r²SCAN run on ZrRh₃Ge₂ (space group P6₃/mmc) finished: density = 9.87 g/cm³, energy above competing phases = -7 meV/atom, cohesive energy = 5.77 eV/atom, states at Fermi level = 0.29 per eV per atom
r2SCAN+rVV10 run on Ag8In7RhTe8Se8 (space group C2) finished: density = 6.06 g/cm³, energy above competing phases = 79 meV/atom, cohesive energy = 3.19 eV/atom
r²SCAN run on NiRhGe (space group Pnma) finished: density = 10.13 g/cm³, energy above competing phases = -22 meV/atom, cohesive energy = 5.08 eV/atom, states at Fermi level = 0.67 per eV per atom
r2SCAN+U run on Zn₁₆VW₇O₃₂ (space group C2) finished: density = 6.54 g/cm³, energy above competing phases = 165 meV/atom, states at Fermi level = 0.16 per eV per atom
r²SCAN run on K₄Nb₂O₇ (space group C2/m) finished: density = 2.98 g/cm³, energy above competing phases = 53 meV/atom, cohesive energy = 5.27 eV/atom
r²SCAN run on Mn₂Rh₃Al (space group Cmmm) finished: density = 8.98 g/cm³, energy above competing phases = -2 meV/atom, cohesive energy = 5.09 eV/atom, states at Fermi level = 0.39 per eV per atom
r²SCAN run on Cu16Fe8SbSi7Se32 (space group C2) finished: density = 5.23 g/cm³, energy above competing phases = 37 meV/atom, cohesive energy = 3.72 eV/atom
r²SCAN run on Ga7AlP8 (space group F-43m) finished: density = 3.91 g/cm³, energy above competing phases = 1 meV/atom, cohesive energy = 3.71 eV/atom
r²SCAN run on NbVO₅ (space group Pnma) finished: density = 3.22 g/cm³, energy above competing phases = -41 meV/atom, cohesive energy = 6.31 eV/atom
r²SCAN run on LuWO4 (space group P2/c) finished: density = 9.96 g/cm³, energy above competing phases = 72 meV/atom, cohesive energy = 6.86 eV/atom
r2SCAN+rVV10 run on rock-salt YAs (space group Fm-3m), nonmagnetic calculation finished: density = 5.56 g/cm³, cohesive energy = 5.53 eV/atom, states at Fermi level = 0.08 per eV per atom; vs experimental value: YAs (Fm-3m): cohesive energy = 1043 kJ/mol (heats of formation); YAs (cubic, Fm-3m): density = 5.59 g/cm³
r²SCAN run on Pd₅Ge (space group C2/m) finished: density = 11.18 g/cm³, energy above competing phases = -14 meV/atom, cohesive energy = 4.37 eV/atom, states at Fermi level = 0.48 per eV per atom
r2SCAN+rVV10 run on La₃GaSeBr₂ (space group P4/mmm) finished: density = 5.31 g/cm³, cohesive energy = 4.73 eV/atom, states at Fermi level = 0.167 per eV per atom
r2SCAN+D4 run on Bi4SeS2 (space group R-3m) finished: density = 7.89 g/cm³, energy above competing phases = 42 meV/atom, states at Fermi level = 0.11 per eV per atom
r2SCAN+U run on Sr16FeCr7Sb8O48 (space group I4/m) finished: density = 6.03 g/cm³, energy above competing phases = 0 meV/atom
r²SCAN run on Ti5Ga4 (space group P63/mcm) finished: density = 5.98 g/cm³, energy above competing phases = 18 meV/atom, cohesive energy = 4.36 eV/atom, states at Fermi level = 0.84 per eV per atom
r²SCAN run on zinc-blende ZnS (space group F-43m) finished: density = 4.13 g/cm³, cohesive energy = 3.18 eV/atom; vs experimental value: density = 4.09 g/cm³ (sphalerite), cohesive energy = 609 kJ/mol, or 3.16 eV per atom (zinc blende)
r²SCAN run on Ni5Ir3 (space group Cmmm) finished: density = 15.05 g/cm³, energy above competing phases = 67 meV/atom, cohesive energy = 5.53 eV/atom, states at Fermi level = 1.30 per eV per atom
r2SCAN+rVV10 run on Hg₇Cd₈OsTe₈Se₈ (space group P1) finished: density = 6.95 g/cm³, energy above competing phases = 130 meV/atom, cohesive energy = 2.38 eV/atom
r2SCAN+rVV10 run on Cs2AgTaTe4 (space group Fddd) finished: density = 5.48 g/cm³, energy above competing phases = -18 meV/atom, cohesive energy = 3.66 eV/atom
r²SCAN run on CaV₄O₉ (space group P4/n) finished: density = 3.74 g/cm³, energy above competing phases = 20 meV/atom, cohesive energy = 6.09 eV/atom
r²SCAN run on LaIr₃Ge₂ (space group Imma) finished: density = 13.50 g/cm³, energy above competing phases = 4 meV/atom, cohesive energy = 6.22 eV/atom, states at Fermi level = 0.19 per eV per atom
r²SCAN run on Y4Mg3Rh2 (space group P2/m) finished: density = 4.71 g/cm³, energy above competing phases = 23 meV/atom, cohesive energy = 4.08 eV/atom, states at Fermi level = 0.75 per eV per atom
r2SCAN+rVV10 run on GaSiSe (space group R-3m) finished: density = 4.22 g/cm³, energy above competing phases = 4 meV/atom, cohesive energy = 3.96 eV/atom